Compound, Symmetry, Case, Theory, Density of states within about 0.4 eV of the Fermi energy [states/eV per atom]
PtAuZn2Ge2, R3m, -, PBE, 0.368
rutile-type rhodium(IV) oxide, -, -, PBE, 0.565
hexagonal tantalum niobium phosphide (TaNbP2), #187, "Mo_Ta, substituted fraction x = 1/9", LAK, 0.174
orthorhombic MoGeSi, #63, "W_Mo, 12.5% W doping", PBEsol, 0.194